DFT results

According to PBEsol, cleavage along a (0001) plane doped with Sb at Co sites in Co (P63/mmc, No. 194) (4.78 Sb atoms/nm² (1 per 4 primitive surface cells), charge-neutral supercell, cleaved between atomic layers 1.98 Å apart) has a rigid decohesion energy at an opening of 0.25 Å of 0.355 J/m², a rigid decohesion energy at an opening of 0.45 Å of 0.900 J/m², a rigid decohesion energy at an opening of 0.49 Å of 1.018 J/m², a rigid decohesion energy at an opening of 0.65 Å of 1.483 J/m², a rigid decohesion energy at an opening of 0.9 Å of 2.138 J/m² and a rigid decohesion energy at an opening of 1.4 Å of 3.062 J/m².

At the r2SCAN level, mode I cleavage on (101) in TiSi2 (Fddd, No. 70) (C54, lattice parameters b < a < c, cleaved between adjacent Si planes spaced 1.03 Å apart) shows a rigid decohesion energy at an opening of 0.15 Å of 0.122 J/m², a rigid decohesion energy at an opening of 0.3 Å of 0.429 J/m², a rigid decohesion energy at an opening of 0.45 Å of 0.846 J/m², a rigid decohesion energy at an opening of 0.6 Å of 1.314 J/m², a rigid decohesion energy at an opening of 0.8 Å of 1.942 J/m² and a rigid decohesion energy at an opening of 1.05 Å of 2.643 J/m².

At the r2SCAN level, cleavage on the (-111) plane of HfO2 (P21/c) (baddeleyite structure, axes a < b < c, β = 100°, cut between atomic planes 0.67 Å apart, with O outermost on both sides) shows a rigid decohesion energy at an opening of 0.15 Å of 0.173 J/m², a rigid decohesion energy at an opening of 0.3 Å of 0.543 J/m², a rigid decohesion energy at an opening of 0.4 Å of 0.825 J/m², a rigid decohesion energy at an opening of 0.45 Å of 0.968 J/m², a rigid decohesion energy at an opening of 0.6 Å of 1.378 J/m² and a rigid decohesion energy at an opening of 0.8 Å of 1.853 J/m².

At the r2SCAN level, mode I cleavage on (110) in AlFe (Pm-3m, No. 221) (both surfaces Fe–Al terminated, initial interplanar distance 2.01 Å at the cleavage plane) (remark: a lower, probably false magnetic state was set aside) shows a rigid decohesion energy at an opening of 1.4 Å of 4.017 J/m², a rigid decohesion energy at an opening of 1.9 Å of 4.683 J/m², a rigid decohesion energy at an opening of 2.6 Å of 5.083 J/m², a rigid decohesion energy at an opening of 3.6 Å of 5.242 J/m² and an ideal work of separation (rigid, fully separated) of 5.282 J/m².